r²SCAN+rVV10 gives HfTiS$_{3}$Se (Pm) (remark: doubtful: it includes the strain energy of another functional's geometry) a ΔE$_{f}$ of -1.6 eV atom⁻¹. PBEsol gives Gd$_{3}$Te$_{2}$F$_{4}$ (I4/mmm) a ΔE$_{f}$ of -2.9 eV atom⁻¹. HSE06 gives Al2Ga2N2PAs (Amm2) (Amm2 order with 50% unlike pairs) (remark: doubtful: it includes the strain energy of another functional's geometry) a ΔE$_{f}$ of -0.5 eV atom⁻¹. PBEsol gives CsTaF$_{6}$ (R$\bar{3}$m) a ΔE$_{f}$ of -3.2 eV atom⁻¹. BEEF-vdW predicts that ordered Sr$_{1.5}$Ca$_{1.5}$Zn (Pmma) (remark: doubtful: it includes the strain energy of another functional's geometry) has a ΔE$_{f}$ of -0.1 eV atom⁻¹. PBEsol gives Pb$_{2}$YFe$_{3}$O$_{8}$ (P4/mmm) (remark: doubtful) a ΔE$_{f}$ of -1.7 eV atom⁻¹. PBEsol gives Ta$_{6}$S (P$\bar{1}$) a ΔE$_{f}$ of -0.3 eV atom⁻¹. r²SCAN predicts that Mg$_{2}$Zn$_{5}$O$_{7}$ (Imm2) (Imm2 site ordering, fraction of unlike pairs = 29%) has a ΔE$_{f}$ of -2.0 eV atom⁻¹. LDA predicts that ZnGa2SnN4 (Pm) has a ΔE$_{f}$ of -0.5 eV atom⁻¹. PBEsol gives Pt$_{2}$CuAl (P2/m) a ΔE$_{f}$ of -0.5 eV atom⁻¹. PET-OMAD-S (machine-learned potential) predicts that ordered SrMg$_{0.25}$Zn$_{0.75}$ (I4$_{1}$/amd) has a ΔE$_{f}$ of -0.1 eV atom⁻¹. BEEF-vdW gives FeIn2SnO6 (R-3) (spins ferromagnetic) a ΔE$_{f}$ of -1.4 eV atom⁻¹.